Simulation summary

triclinic C$_{2}$H$_{8}$Cl$_{2}$N$_{4}$O$_{2}$Zn in P-1
functional: r2SCAN+rVV10
V$_{zz}$(Zn): 2.28 ×10²¹ V/m²
EFG asymmetry parameter η at the Zn site: 0.40
magnitude of the Zn quadrupole coupling constant: 6.72 MHz
highest Zn NQR frequency: 1.96 MHz